| formula | symmetry | case | method | remark | result |
|---|---|---|---|---|---|
| amorphous SiO2 with 2.1 OSiMe3 and 2.1 OH per nm² | - | C atom (in C2H4O2; bonded to 3 H and C) of reacted acetic acid (turned into C3H7O2 (with CH3 from the slab, on Si)), coverage 0.69 per nm² | r2SCAN+rVV10 | one small patch, and a learned potential made the glass; the surface is metastable, as it has a lower form; other products may be lower | carbon–hydrogen bond length 1.09 angstrom; length of the C–C bond 1.52 angstrom; height h above the top non-H atom of the adsorbate-free slab 1.5 angstrom |
| a-Al2O3 with an OH site density of 7.2 sites/nm² | - | reaction C2H5O* + H2 → C2H6O + H* at a full inhibitor layer of iodoethane (bound by EtI + H* → C2H5* + HI; 4.5 per nm²), 1.11 nm² cell, gas at 10 Pa | transition-state theory on r2SCAN+rVV10 | this method missed its lab check on layers' densities and losses; a lower path may exist; one patch of a glass that a learned potential made; the slab has a lower form | log10 of the net rate per site in s⁻¹ at 150 °C, for this reaction in the absence of competing ones -18.9; log10 of the net rate per site in s⁻¹ at 250 °C, for this reaction in the absence of competing ones -14.1; log10 of the net rate per site in s⁻¹ at 350 °C, for this reaction in the absence of competing ones -11.3; log10 of the net rate per site in s⁻¹ at 450 °C, for this reaction in the absence of competing ones -9.4 |
| amorphous InGaZnO4 | - | O atom (neighbours Ga at 1.85 Å (which has 4 O), Ga at 1.89 Å (4 O), In at 2.03 Å (4 O); 2.65 Å from the defect) at an O vacancy (charge +1; the missing O was bonded to 1 In and 2 Ga; nearest metals Ga at 2.2 Å, In at 2.3 Å, Ga at 2.9 Å, In at 2.9 Å and Zn at 3.6 Å) | LAK on r2SCAN geometries | a learned potential made the glass; this form is never the stable one in HSE06 | spin-up minus spin-down s-electron count in the atomic PAW sphere 0.009 electrons; p component of the local spin magnetization in the PAW sphere 0.057 electrons |
| NH3 adsorbate on a clean amorphous HfO2 substrate | - | coverage 0.84 per nm², intact | r2SCAN+rVV10 | one small patch, and a learned potential made the glass | distortion energy of the surface on adsorption 0.28 eV; adsorbate preparation energy 0.01 eV; interaction energy between the distorted adsorbate and distorted surface -2.16 eV; nonlocal vdW term of the adsorption energy -0.16 eV; change in zero-point vibrational energy on adsorption 0.13 eV; highest harmonic vibrational frequency of the adsorbate 3542 cm-1 |
| amorphous Si3N4, surface groups: 4.3 NH2/nm² + 4.3 NH/nm² | - | reaction N-H* + MoCl5 → N-MoCl4* + HCl at a full inhibitor layer of 2,2,6,6-tetramethyl-3,5-heptanedione (enol) (bound by Hthd + NH2* → C11H19O2* + NH3; 1.7 per nm²), 1.16 nm² cell | r2SCAN+rVV10 | not checked against measurements; a higher saddle may lie on the way; from a constrained structure, not a true saddle; its edge-sharing tetrahedra may be unusually reactive; one patch of a glass that a learned potential made; the slab has a lower form | transition-state energy relative to the separated reactants 0.93 eV; transition-state destabilization by the inhibitor (positive if raised), inhibited minus uninhibited surface at their respective best sites 1.93 eV |
| gaseous Ti(OH)⁻ | - | triplet, anion of: hydroxotitanium | ωB97X-D3(BJ) | - | ZPVE 0.303 eV |
| monoclinic (P21/c) Hf0.5Zr0.5O2 with La on 12.5% of the cation sites, Ce on 6.25% of the cation sites and compensating vacancies on 3.12% of the O sites | - | stress-free, one quasi-random Hf13Zr13La4Ce2O62 cell | r2SCAN+rVV10 | - | mean net Bader charge of La 2.15 e; mean net Bader charge of Hf 2.70 e; mean net Bader charge of Zr 2.68 e; mean net Bader charge of Ce 2.38 e; mean net Bader charge of O -1.34 e |
| gaseous Ga(OMe)⁺ | - | doublet, cation of: methoxogallium | ωB97X-D3(BJ) | - | net Hirshfeld charge on the Ga atom 0.74 e; Hirshfeld charge on the methoxy ligand 0.26 e; Hirshfeld spin on Ga 0.01; Hirshfeld spin population of the methoxide ligand 0.99 |
| *CH3CCHC → *CH2CCHC + *H over Ru(10-11) | - | - | rev-vdW-DF2 | - | C–H distance in the transition state, breaking bond 1.54 angstrom; transition-state imaginary-mode wavenumber with immobile slab atoms, sign dropped 927 cm-1; net QTAIM charge on the adsorbate in the transition state -0.94 e; ZPE correction to Ea,fwd -0.13 eV |
| dissociation step *IrH(CO)3 → *IrH(CO)2 + *CO on the (111) facet of Ir | - | - | rev-vdW-DF2 | this method missed its lab check | forward barrier Ea,fwd, referenced to the adsorbed reactant 0.02 eV |
| Be-doped monoclinic HfO2 (P21/c) with Be on 3.12% of cation sites and charge-compensating vacancies on 1.56% of O sites | - | clamped to the polar phase's (001) plane at +2% biaxial strain, in its own lowest orientation, one quasi-random Hf31BeO63 cell | DFT (LDA) | not checked against measurements | computed E_gap (counting any defect levels) 3.74 eV |
| clean Si-Co-Si trilayer-terminated CoSi2(111) | - | N atom (bonded to 2 C and Zr, and to Si of the surface; one of 3 alike) of intact adsorbed Zr(NMe2)4, coverage 0.91 per nm² | r2SCAN ΔSCF on r2SCAN+rVV10 geometries | its lab check passed, but had no case like this | BE(N 1s) relative to the Fermi edge with single-line experimental calibration 398.86 eV |
| excess Ag atom in non-crystalline WN | - | relaxed from the largest voids, mean over sites | PBEsol on r2SCAN geometries | the same calculation in r2SCAN missed its lab check; a learned potential made the glass; the glass settled further at some sites; a lower path may be missing; other atoms move most in some hops; single hops understate the barrier to diffusion | lowest barrier for a single hop 1.68 eV; insertion energy at the transition state of the easiest hop, with respect to bulk Ag 3.25 eV |
| a-In–Ga–Zn–O with cation ratio In:Ga:Zn = 2:2:1 | - | O atom (bonded to 2 In and 1 Zn at 1.92 to 2.08 Å), defect-free, quenched sample 4 | LAK on r2SCAN geometries | such values missed their lab check; a learned potential made the glass | ¹⁷O quadrupolar coupling constant C_Q 4.25 MHz |
| Ni(CH3C(O)CC(CH3)O) fragment adsorbed on the (110) surface of NiAl terminated by both aluminum and nickel | - | - | r2SCAN+rVV10//rev-vdW-DF2 | the same calculation in rev-vdW-DF2 missed its lab check | formation energy relative to Ni(s), CH4(g), H2O(g) and H2(g) 5.71 eV |
| 3C-silicon carbide | No. 216 | zirconium at the carbon position (Zr_C), charge +2, Zr relaxed off the site, like an interstitial beside a vacancy, no free-carrier scattering | PBEsol (partly with r2SCAN force constants) + T-matrix and Boltzmann transport | the same calculation in r2SCAN missed its lab check on dopants that give free carriers; the defect's scattering is probably a little low; may not be converged in the phonon mesh; rough, as it's largely extrapolated to long waves; from a small supercell, whose images affect the defect strongly | phonon heat conductivity for 1 × 10²¹ defects per cubic centimeter at 300 K 48.2 W/m-K |
| dimolybdenum carbide | No. 60 | Co impurity, rich limits set by the pure elements or spontaneous vacancies, ignoring other compounds | PBEsol on r2SCAN geometries | not checked against measurements; this route is in doubt | equilibrium activation energy for diffusion by the interstitial mechanism, relative to its most stable site (Mo-rich limit) 3.26 eV; equilibrium activation energy for diffusion by the interstitial mechanism, relative to its most stable site (C-rich limit) 3.56 eV |
| bare W(110) | - | reaction HfCp2Cl2 → Hf(C5H5)2Cl* + Cl* (HfCp2Cl2 = dichlorobis(cyclopentadienyl)hafnium) at a full inhibitor layer of bis(dimethylamino)dimethylsilane (bound by SiMe2(NMe2)2 → SiC4H12N* + C2H6N*; 1.3 per nm²), 1.48 nm² cell, gas at 10 Pa | transition-state theory on optB88-vdW//r2SCAN+rVV10 | not checked against measurements; its electronic state is in doubt; the inhibitors move aside, over an unknown barrier; with estimated vibrations | common logarithm of the forward reaction rate coefficient (per second, from the adsorbed state) at 250 °C -0.6 |
| C6H6 on the Si-terminated C49-TiSi2(021) surface (a < c < b) | - | - | rev-vdW-DF2 | this method missed its lab check | Ead (negative = bound) -0.49 eV; E_f (vs. CH4(g), H2(g)) 5.87 eV |
| nickel disilicide | No. 225 | anti-site disordering, long-range order parameter 0.89, where 1 is ordered and 0 random | LDA on PBEsol geometries | - | DOS at EF 0.27 states/(eV atom); energy per atom relative to the perfect crystal 0.053 eV atom⁻¹ |
| antipolar Pbca ZrO2 co-doped with 3.12% La and 3.12% Al on the cation sublattice and charge-compensated by 1.56% vacancies on the O sublattice | - | stress-free, one quasi-random Zr30LaAlO63 cell | r2SCAN+rVV10 | - | effective coordination number of lanthanum 6.6; mean bond length of lanthanum atoms 2.433 angstrom; effective coordination number of zirconium 6.7; mean bond length of zirconium atoms 2.145 angstrom; effective coordination number of aluminum 5.6; mean bond length of aluminum atoms 1.964 angstrom |
| Si(100)-(2×1), with one F on each dimer atom | - | etch step (*Si)2(*SiF)Si• + COF2(g) → (*Si)2(*SiF)SiF + COF(g) (the dangling bond taking F from COF2), 1.18 nm² cell | transition-state theory on HSE06-D3(BJ)//r2SCAN+rVV10 | this method missed its lab check on barriers; semilocal DFT tends to lower or remove radicals' barriers | log10 of the gas-surface reaction rate per open site in s⁻¹ at 1 Torr and 25 °C, gas phase as the initial state -17.7; log10 of the gas-surface reaction rate per open site in s⁻¹ at 1 Torr and 250 °C, gas phase as the initial state -9.0; log10 of the gas-surface reaction rate per open site in s⁻¹ at 1 Torr and 600 °C, gas phase as the initial state -4.2; log10 of the rate constant (s⁻¹) from the adsorbed state at 25 °C -12.3; log10 of the rate constant (s⁻¹) from the adsorbed state at 250 °C -1.5; log10 of the rate constant (s⁻¹) from the adsorbed state at 600 °C 4.3 |
| Mo segregated to the Σ11 (113)[1-10] symmetric tilt GB in face-centred cubic Cu | - | substituting for Cu, 1.18 solute atoms per nm² | DFT-PBEsol | the functionals differ on the solute's moment | Mo solute magnetic moment 0.00 μB |
| TiN(111) surface with a full O monolayer at bulk-continuation N sites, one in three O present as O-H | - | tetrakis(dimethylamido)zirconium adsorbed, 0.93 nm² cell | r2SCAN+rVV10 | a lower, reacted state exists | minimum H(molecule)–O(surface) distance 2.41 angstrom; sum of the Bader net atomic charges over the adsorbed molecule 0.02 e |
| neutral complex [Ge(C2H5O2)(OH)3] in water | - | tetrahedral, singlet, ligand bound by 1 alcohol O, protonated at alcohol O; ligand, in any protonation state: ethylene glycol | B3LYP-D4/C-PCM with no outer waters | - | bond distance d(O–H) for the H with the most positive atomic charge 0.971 angstrom; zero-point energy (ZPE) 305.6 kJ/mol; Ge coordination number 4 |
| silver | No. 225 | substitutional Ga-In pair (both on Ag sites), 108-site supercell, 3.06 Å apart, on lattice sites 2.90 Å apart, sharing 4 host neighbours | DFT-r2SCAN | - | minimum In-Ag distance 2.92 angstrom; displacement of In from the ideal lattice site 0.02 angstrom |
| Au3Zn | No. 64 | r2SCAN structure, axes c < b < a | DFT-PBEsol | - | average carrier speed at the Fermi level 8.97 ×10⁵ m/s |
| HiPr-amd adsorbed on Al-terminated θ-CuAl2(001) | - | HiPr-amd: N,N'-diisopropylacetamidine | optB88-vdW//rev-vdW-DF2 | the same calculation in rev-vdW-DF2 missed its lab check | Ead (negative = bound) -2.02 eV; formation energy E_f with respect to gaseous CH4, NH3 and H2 4.61 eV |
| gas-phase dissociative electron attachment e⁻ + InMe2(OCH2CF3) → InMe(OCH2CF3)⁻ + CH3 | - | - | ωB97M-V//ωB97X-D3(BJ) | not checked against measurements | thermochemical threshold at 0 K 0.64 eV |
| *HCOOH → *HCOO + *H over Mo(111) | - | - | harmonic transition-state theory on RPBE//rev-vdW-DF2 | - | lg(k_fwd/s⁻¹) at 200 °C 7.8; lg(k_fwd/s⁻¹) at 300 °C 8.7; lg(k_fwd/s⁻¹) at 400 °C 9.3; log₁₀(k_−1/s⁻¹), reverse step, per site with θ = 1 for each reacting adsorbate, T = 300 °C -1.7; log10 γ at 300 °C, γ = reaction probability per gas-surface collision -0.7 |
| aqueous-phase scission of the silicon–germanium bond in SiH2(OH)-Ge(SiH3)3 (a molecular model for SiGe) by the HF2⁻ ion | - | 3 further explicit waters, etchant at 1 mol/L, associative path | PBE0-D3(BJ)/SMD//B3LYP-D4 | this method missed its lab check | ΔG of the reactant complex vs. separated reactants (25 °C) 13.0 kJ/mol; Gibbs free energy of the first intermediate (adduct) relative to the separated reactants at 25 °C 34.3 kJ/mol; Gibbs free energy of the second intermediate (bond cleaved, new group on the central atom) relative to the separated reactants at 25 °C 3.2 kJ/mol; ΔG(separated reactants → H-transfer TS3) at 25 °C 20.4 kJ/mol; ΔGPC relative to isolated reactants (T = 25 °C) -53.9 kJ/mol |
| amorphous In-Ga-Zn oxide (In:Ga:Zn = 1:1:4) | - | Zn atom (bonded to 5 O; 3.36 Å from the defect) at interstitial H (charge -1; as H on metal; nearest metals Ga at 1.5 Å, Ga at 2.3 Å, Zn at 2.5 Å, Zn at 3.0 Å and Ga at 3.1 Å) | DFT-r2SCAN | such values missed their lab check; a learned potential made the glass; usually not the lowest form at this charge | ⁶⁷Zn quadrupole coupling constant (C_Q) -18.8 MHz; ηQ 0.30 |